Compound & System & Theory & Remark & Standard Gibbs free energy change at 25 °C [kJ/mol] \\
\hline
aqueous conversion of [Zn(H3SiO4)(OH)(H2O)4] (octahedral, singlet, ligand bound by 1 O, protonated at O ×3) to [Zn(H3SiO4)(OH)(H2O)2] (tetrahedral, singlet, ligand bound by 1 O, protonated at O ×3) & balanced by liquid water; ligand, in any protonation state: silicate & ωB97M-V/SMD//B3LYP-D4 with 12 explicit outer waters and a learned potential's vibrations & not checked against measurements; unsure by about 10 kJ/mol & 3.0 \\